Computed values

compound & symmetry & system & theory & result \\
\hline
Rb2PtHg & Fm-3m & - & DFT-r2SCAN & energy of formation 0.0 eV per atom \\
ScTa₃N₆ & #146 & - & DFT-r2SCAN & volume 12 Å³ per atom \\
Nb₂Mo₂O₁₁ (11-1) & #8 & - & DFT-r2SCAN & surface energy 0.8 J/m² \\
Ca2TaVO6 & P21/c & bands: r2scan, kelvin: 600 & r2SCAN+DMFT on the frontier bands at 600 K & instantaneous local moment along one axis by DMFT on the frontier bands 2 μB \\
RhPtInSb & #51 & - & r2SCAN+rVV10 & density 11.40 g/cm³; cohesive energy 4.89 eV/atom; states at Fermi level 0.337 per eV per atom \\
LiFe2N2 & P-4m2 & - & DFT-r2SCAN & density 4.89 g/cm³; cohesive energy 4.19 eV/atom \\
TcCCl7 & P-1 & - & r2SCAN+rVV10 & volume 24 Å³ per atom \\
Fe₃BeSi₂ & #164 & - & DFT-r2SCAN & energy of formation -0.2 eV per atom \\
YBiCoS₅ & #26 & - & r2SCAN+rVV10 & energy of formation -0.9 eV per atom \\
MgPd₄Pt₃₅ & #87 & - & DFT-r2SCAN & density 19.85 g/cm³; energy above competing phases 0 meV/atom; cohesive energy 5.51 eV/atom; states at Fermi level 1.60 per eV per atom \\
Li4SbN3 & Ibca & - & DFT-r2SCAN & energy of formation -0.4 eV per atom \\
Co₃Zn₃C & #227 & - & DFT-PBEsol & volume 10 Å³ per atom \\